First-principles data

DFT-PBEsol predicts that Nb$_2$Mo$_4$IrGa (space group Pm, no. 6) (remark: doubtful) has a bulk resistivity at room temperature of 168.6 μΩ cm.